crystal & system & theory & remark & result \\
\hline
clean Si(111)-2×2 with adatoms & reaction BCl3(g) → BCl2* + Cl* (dissociative adsorption; BCl2 goes to the Si rest atom and Cl to the Si adatom) at an adatom and the nearest rest atom (bare Si and bare Si), 1.54 nm² cell & rev-vdW-DF2//r²SCAN+rVV10 & not checked against measurements & adsorption energy prior to reaction (negative values indicate binding) -1.40 eV; product energy relative to the isolated reactants -1.95 eV \\
fluorine-terminated (0001) surface of α-quartz SiO₂ (9.7 F atoms per nm²) & etch step (*O)2SiF2 + FNO(g) → (*O)SiF3 + *ONO (FNO breaking the Si-O back bond), 1.44 nm² surface cell & HSE06-D3(BJ)//r²SCAN+rVV10 & not checked against measurements & pre-reaction adsorption energy (negative = favorable) -0.12 eV; ΔE (separated reactants → product) 0.40 eV \\